InGaZnO₄ quenched into the amorphous state at 270 K ps⁻¹, O atom (neighbours Zn at 1.93 Å (which has 4 O), Zn at 1.97 Å (5 O), Zn at 2.03 Å (4 O), Zn at 2.03 Å (5 O)), defect-free, quenched sample 3, rearranged to a lower form, 1 eV broadening, energy scale calibrated to ZnO's measured peak by LAK with a full core hole on r2SCAN geometries (remark: not checked against measurements; a learned potential made the glass) -> O K-edge peak absorption cross section (single peak) 1.56 Mb